According to HSE06 hybrid DFT, Zr₄PtGa₃ (Pmm2) has a near-Fermi-level density of states (DOS, window half-width ≈ 0.4 eV) of 0.496 states/eV per atom.

At the r2SCAN meta-GGA level, SrAgBi (112̄0) (R3̄m) (5.0 Å thick) shows a workfunction of 3.3 eV.

According to PBEsol+DMFT, a Hf-on-Ti substitution (Hf_Ti) in TiW₇ (P4/mmm) (substitution level 1/4) has a largest long-lived d-shell local moment in the paramagnetic state of 0.056 Bohr magnetons and a largest instantaneous d-shell moment m_inst of 1.581 Bohr magnetons.

According to r2SCAN meta-GGA, LaIrAl₂ (001) (Cmcm) (7.3 Å thick) has a surface energy of 1.4 J/m².

According to DFT (PBEsol), the (112̄0) surface plane of KN₃ (potassium azide) (R3̄m) (6.2 Å thick) has an ionisation energy of 4.7 eV.

At the r2SCAN-L level, a N-on-S substitution (N_S) (site 6 of 6) in NbSnS₃Se (P3m1) (substitution level 1/18) (remark: doubtful: it includes the strain energy of another functional's geometry) shows a substitution energy of 0.8 eV.

At the PET-OMat-S (machine-learned potential) level, a neutral Al vacancy in Y3MnAl3Ge2 (P-62m) (27-atom cell, from the pure elements) (remark: not the ground state) shows a defect formation enthalpy ΔHf of 2.0 eV.

According to TASK, a neutral Fe-on-Mg antisite in MgFeAlO4 (Imma) (28-atom cell) (remark: doubtful: the moment doesn't fit the electron count, so bands are partly filled on this k-mesh) has a net spin magnetisation per cell of 4.455 Bohr magnetons and a largest local magnetic moment (spin contribution) of 4.144 Bohr magnetons.

According to PET-OMat-S (machine-learned potential), neutral Ni on the Si site (Ni_Si) in Ca₃Ni₄Si₄ (I4̄3m) (33 atoms per supercell, pure elements as reference) has a defect formation enthalpy ΔHf of 1.6 eV.

According to r2SCAN+D3(BJ)-ATM, a neutral Se vacancy (V_Se) (site 2 of 4) in TaPt₃Se₈ (P3̄m1) (36-atom supercell) has a near-Fermi-level density of states (DOS, window half-width ≈ 0.4 eV) of 0.299 states/eV per atom.

According to mBEEF, neutral B in an interstitial position (Bᵢ) in Sc₂NO (R3̄m) (28-atom supercell) has a near-Fermi-level density of states (DOS, window half-width ≈ 0.4 eV) of 0.209 states/eV per atom.

At the HISS level, RuNi (P3m1) shows a calculated bandgap of 0.0 eV.

At the DFT-LDA level, a substitutional Cu dopant (Cu_Sb) in rhombohedral antimony (R3̄m) (substitution level 1/32) shows a near-Fermi-level density of states (DOS, window half-width ≈ 0.4 eV) of 0.322 states/eV per atom.

At the rMS-RPBEl level, a Sn-on-Zn substitution (Sn_Zn) in SrAu₃Zn₂ (P6/mmm) (substitution level 1/12) shows a near-Fermi-level density of states (DOS, window half-width ≈ 0.4 eV) of 0.387 states/eV per atom.

At the HSE06 hybrid DFT level, the (010) surface of In4Bi (C2/m) (4.7 Å film) shows a near-Fermi-level density of states (DOS, window half-width ≈ 0.2 eV) of 0.303 states/eV per atom.

According to HSE06 hybrid DFT, a sheet of SnHgSe₂ (R3m) (N = 2 layers) (remark: doubtful) has an E_vac − E_CBM of 4.2 eV.